Simulation summary

m-HfO₂, Nb-for-Hf substitution next to an Al-for-Hf substitution, charge +1, spin 1/2, about C1 symmetry, nucleus: Nb with 7 O at 1.94 to 2.27 Å, part of the defect, 4.04 Å from the atom with the most spin by r2SCAN on HSE06 geometries (remark: not checked against measurements; a lower, rearranged state exists) => C_Q(⁹³Nb) -82.4 MHz